antimony monophosphide [No. 160], atomically thin sheet, layer count 1 by TASK (remark: doubtful) -> electron affinity (EA) 2.8 eV
titanium(II) selenide [No. 187], (11-20) slab, 11.8 Å thick film by GGA-PBEsol -> workfunction 3.7 eV
TaNb3Cr8 [P-4m2] by r²SCAN -> density 8.873 g/cc, mean nearest-neighbour distance 2.574 Å, lattice parameter a 4.872 Å, length of lattice vector c 6.905 Å, average nearest-neighbor distance around Ta (CN = 16) 2.888 Å, average nearest-neighbor distance around Nb (CN = 16) 2.891 Å
V2MoGe2 [P4/mbm] by LAK -> calculated E<sub>g</sub> 0.0 eV
ScRhPt2 [P4/mmm], Ta substituting for Sc, 1 in 8 by SOGGA -> near-Fermi-level density of states (DOS, window half-width ≈ 0.4 eV) 0.714 states/eV per atom
TiAu<sub>4</sub> [No. 12] by BEEF-vdW -> near-Fermi-level density of states (DOS, window half-width ≈ 0.4 eV) 0.768 states/eV per atom
Cs<sub>3</sub>GeF<sub>7</sub> [No. 127], Ge-site Sb (Sb<sub>Ge</sub>), 1 of 4 replaced by HISS -> calculated electronic gap between occupied and empty levels 2.165 eV, net spin magnetic moment per cell 1 Bohr magnetons, max. atomic spin moment m<sub>s</sub> 0.248 Bohr magnetons
Zn<sub>4</sub>HfSnO<sub>8</sub> [No. 10], O-site N (N<sub>O</sub>) (next to 2 Sn and 2 Zn), 1 of 16 replaced by r²SCAN -> calculated widest gap in the density of states around E<sub>F</sub> 1.344 eV, calculated electronic gap between occupied and empty levels 0.556 eV
MgYPdAu [No. 216], (110) slab, 9.6 Å thick film by HSE -> workfunction 3.3 eV
La<sub>3</sub>Ir<sub>3</sub>Ga<sub>2</sub> [No. 63] by GGA-PBEsol -> E<sub>form</sub> -0.7 eV atom⁻¹
Y<sub>2</sub>CS [No. 194], C-site N (N<sub>C</sub>), 1 of 8 replaced by PET-MAD-S 1.6 (machine-learned potential) -> substitution energy -2.8 eV
Rh<sub>4</sub>Ni [No. 166], (0001) slab, 10.7 Å thick film by r²SCAN -> near-Fermi-level density of states (DOS, window half-width ≈ 0.2 eV) 1.526 states/eV per atom, spin polarisation near the Fermi level 4.15 %, max. atomic spin moment m<sub>s</sub> 0.822 Bohr magnetons
ScFe<sub>4</sub>Si<sub>2</sub> [No. 136], neutral Si vacancy (V<sub>Si</sub>), calculated in a cell of 28 atoms by r²SCAN -> near-Fermi-level density of states (DOS, window half-width ≈ 0.4 eV) 0.751 states/eV per atom, spin polarisation near the Fermi level -20.86 %, net spin magnetic moment per cell 29.29 Bohr magnetons, max. atomic spin moment m<sub>s</sub> 2.382 Bohr magnetons
La<sub>3</sub>ZnIn<sub>2</sub> [No. 164], (10-10) slab, 14.1 Å thick film by HSE -> near-Fermi-level density of states (DOS, window half-width ≈ 0.2 eV) 0.686 states/eV per atom
Y<sub>3</sub>GeTe<sub>2</sub> [No. 71], neutral Te vacancy (V<sub>Te</sub>), 30-atom supercell, elemental reference states by SOGGA (remark: doubtful: it includes the strain energy of another functional's geometry) -> formation enthalpy 3.9 eV
CaY<sub>2</sub>O<sub>4</sub> [No. 227] by GGA-PBEsol -> longitudinal wave speed c<sub>L</sub> in a polycrystal 6.547 km s⁻¹, polycrystalline transverse sound velocity 3.358 km s⁻¹, elastic Debye temperature θ<sub>D</sub> 449.0 K